Computed values

wurtzite indium arsenide, +1% uniaxial deformation along [11-20] / r²SCAN+D3(BJ)-ATM+SOC / energy relative to the unstrained cell 0.679 meV/atom / uniaxial stress, positive in tension 0.767 GPa
Ca2Rh2Mg intermetallic [Immm, no. 71] / DFT (PBEsol) / volume 21 Å³ per atom
Ag2ZnSiS2Se2 [Fmm2] / DFT (r2SCAN) / formation energy -0.5 eV per atom
HfMo2NbN4 (hafnium molybdenum niobium nitride) [Pmm2, no. 25] / DFT (r2SCAN) / volume 11 Å³ per atom
CaIrNiSi2 (calcium iridium nickel silicide) [I-4m2, no. 119] / DFT (PBEsol) / bulk modulus 129 GPa
InAl2As3 [P3m1] / hybrid DFT (HSE06) / theoretical band gap 1.7 eV
InGa2Al3Sb6 (indium gallium aluminum antimonide) [P3m1, no. 156] / hybrid DFT (HSE06) / mean electron effective mass 0.07 electron masses
VRh3 intermetallic [P63/mmc, no. 194] / hybrid DFT (HSE06) / density of states within about 0.2 eV of the Fermi level 0.477 states/eV per atom
Hf2Zr3Zn intermetallic [P4/mmm, no. 123] / PET-OMat-S (machine-learned potential) / shear modulus (Hill average) 39.23 GPa / Young's modulus (Hill average) 102.8 GPa / elastic constant C11 144.0 GPa / elastic constant C12 54.35 GPa / elastic constant C13 74.43 GPa / elastic constant C33 117.7 GPa
SrBi2S4 [R-3m] / rVV10 / volume 27 Å³ per atom
BaMn2Bi2 intermetallic [I4/mmm, no. 139], at 1.5 GPa / HISS / net magnetic moment 0.0 μB per atom
P2O2Se [I4/mmm, no. 139] / hybrid DFT (HSE06) / density of states within about 0.2 eV of the Fermi level 0.074 states/eV per atom
BaRh2O6 (barium rhodium oxide) [P-31m, no. 162] / DFT (PBEsol) / volume 14 Å³ per atom
VMoSSe3 [P3m1] / HSE06+D3(BJ) / largest spin moment on one atom 1.141 μB
Zr2VC2N [P-3m1, no. 164] / DFT (PBEsol) / theoretical band gap 0.0 eV
Pb2SeTe [R-3m] / DFT (r2SCAN) / volume 32 Å³ per atom